compound  symmetry  case  functional  remark  result
strontium hexafluorotitanate(112̄0) slab  R3̄m  14.3 Å film  HSE06  -  calculated smallest direct gap 6.805 eV
cesium iridium palladium oxide (Cs₂IrPdO₆)  P3̄m1  neutral cesium self-interstitial (Csᵢ), 30-atom cell  HSE06  not the ground state  net spin moment of the cell 8 μB; largest spin moment on one atom 1.353 μB
Mg-Sc-Zn compound Mg₂ScZn  I4/mmm  tantalum incorporated on the scandium sublattice (Ta_{Sc}), 1 in 10  optB88-vdW  -  density of states within about 0.4 eV of the Fermi level 0.509 states/eV per atom
Nb-Rh-In compound NbRh₃In₂  P4/mmm  -  MACE-MPA-0 (machine-learned potential)  -  volume 16.7 Å³ per atom
Si₂SeS  P1  -  r²SCAN+rVV10  -  volume 23.3 Å³ per atom
cesium potassium nickel fluoride (Cs₂KNiF₆)  Fm3̄m  (1 1 0) surface, 9.4 Å film  r²SCAN  -  density of states within about 0.2 eV of the Fermi level 0.258 states/eV per atom; spin polarisation near the Fermi level 28.09 %; largest spin moment on one atom 2.061 μB
hafnium nickel selenide (Hf₆NiSe₂)  P6̄2m  -  PBEsol  without LO-TO splitting  top optical phonon 225 cm⁻¹
Pt-Pd-Zn compound Pt₅Pd₂Zn  I4/mmm  gold incorporated on the platinum sublattice (Au_{Pt}) (next to 8 Pt and 4 Zn), 1 in 25  r²SCAN+SOC  doubtful: it includes the strain energy of another functional's geometry  substitution energy 0.50 eV
Ir-Rh compound Ir₃Rh₅  P4/mmm  -  PBEsol  -  calculated band gap 0.00 eV
AlB2-type chromium diboride  P6/mmm  zirconium incorporated on the chromium sublattice (Zr_{Cr}), 1 in 8  r²SCAN+SOC  -  density of states within about 0.4 eV of the Fermi level 0.331 states/eV per atom; net spin moment of the cell 14.27 μB; largest spin moment on one atom 2.251 μB; largest orbital moment on one atom, in size 0.012 μB
rhombohedral lanthanum aluminate  R3̄c  calcium incorporated on the lanthanum sublattice (Ca_{La}), 1 in 8  SevenNet-0 (machine-learned potential)  -  substitution energy 2.89 eV
Ga₂SeS  -  atomically thin sheet  r²SCAN  doubtful: the result may have an error that comes from the set-up or the analysis  mean electron mass 0.31 electron masses
Pt-Au compound PtAu₃  -  (110) surface slab, about 8 Å thick ({100} on the underlying cubic axes), with Fe for the outermost Au  r²SCAN  -  net moment 1.34 μB per atom
ZnNi2Se4  I41/amd  Al substituting for Zn, 1 in 4  LDA  doubtful: it includes the strain energy of another functional's geometry  substitution energy -0.48 eV
oP10-iron tetraboride(0 1 0) slab  -  10.5 Å film  PBEsol  -  work function 5.85 eV
Ca3SO5  Imm2  -  r²SCAN  -  mean electron mass 0.55 electron masses